First-principles data

r²SCAN run on amorphous InGaZnO_x (In/Ga/Zn molar ratio 5/1/3), In atom (bonded to 5 O and 1 H; to 6 O without the defect; 1.89 Å from the defect) at interstitial H (charge -1; as H on metal; nearest metals Zn at 1.7 Å, In at 1.9 Å, Zn at 2.6 Å, In at 3.2 Å and In at 3.3 Å) (remark: not checked against measurements; a learned potential made the glass; usually not the lowest form at this charge; includes a lasting rearrangement of the glass; without the cell's charged background, about 0.2 eV higher per unit of positive charge; with the core hole its sign may differ) finished: ΔEB(In 1s, initial state) with respect to the pristine-film In average = 0.12 eV, In 1s BE shift (initial state only, same atom, defective minus pristine) = 0.09 eV